Simulation summary

BPSG with an atomic ratio B:P:Si = 3:2:14 (modeled as Si₂₈B₆P₄O₇₅), reaction P-O + HF → P-F + H-O of one molecule with one P-O bond, at one 1.56 Å bond picked for a low transition state, with the attacked P bonded to 4 O, and the leaving O to 1 P and 1 Si at an angle of 147° to the bond, before the molecule comes by r2SCAN+rVV10 (remark: the glass is a bond-switching model) => net charge on the attacked P by Bader partitioning 3.77 e, net Bader charge on the departing O -1.61 e